| crystal | space group | method | remark | result |
|---|---|---|---|---|
| Br6IrK2Na | R-3 | r2SCAN+rVV10 | - | density of states effective mass for electrons 2.1 m_0; effective density of states in the conduction band at 300 K 7.9e+19 cm⁻³; splitting between the lowest and second-lowest conduction bands 0.54 eV; hole effective mass 2.8 m_0; hole density-of-states effective mass 5.3 m_0; effective valence band density of states (300 K) 3e+20 cm⁻³ |
| LiO6RuU | P-31c | r2SCAN | - | electron mass m* in the basal (ab) plane 4.1 m_0; conduction-band effective mass along c 26 m_0 |
| Hf3Lu4O12 | P-1 | HSE06 | - | computed band gap 6.14 eV |
| Ce2Cs2S6Sc | C2/m | r2SCAN+rVV10 | - | magnitude of the Sc quadrupole coupling constant 2.97 MHz; highest ν_NQR(Sc) 0.569 MHz |
| Au3Yb | Pmmn | r2SCAN | - | computed band gap in the presence of spin-orbit coupling 0.00 eV |
| Bi2NdRb3Se6 | C2/m | HSE06 | 4f levels left out | computed band gap 2.56 eV |
| Y4Ta2Ga3C3 | C2/c | r2SCAN | - | ħω_p 2.39 eV; rms Fermi velocity ⟨v_F²⟩^(1/2) 3.91 ×10⁵ m/s; figure of merit ρ_0λ 34.3 ×10⁻¹⁶ Ω m²; min. plasma freq. 1.46 eV; max. plasma freq. 2.81 eV; electrical resistivity times electron mean free path (ρ·λ) for transport along the best axis 25.0 ×10⁻¹⁶ Ω m² |
| AgBaF4 | C2/c | r2SCAN | - | spin splitting between the valence band edges 0.83 eV; opposite-spin conduction band edge above the CBM 3.26 eV |
| MoRu3V2 | P4/mmm | r2SCAN | - | saturation magnetic polarisation J_s 0.085 T; spin polarization ratio at the Fermi level 34 % |
| Au2CLa6Rh | P21/c | r2SCAN | - | atomic volume 28.7 Å³ per atom |
| BaCoO5Tm2 | Pnma | r2SCAN+U | - | conduction-band effective mass along c 5.8 m_0; electron effective mass along [100] 6.3 m_0; conduction-band effective mass along b 7.4 m_0 |
| Pb2HgCrO6 | P-1 | r2SCAN+rVV10 | - | CB effective mass m_n* within the layers 2.6 m_0; density of states effective mass for electrons 7.5 m_0; effective density of states in the conduction band at 300 K 5.2e+20 cm⁻³; splitting between the lowest and second-lowest conduction bands 0.02 eV; hole effective mass 2.8 m_0; in-plane effective mass of holes 3.5 m_0 |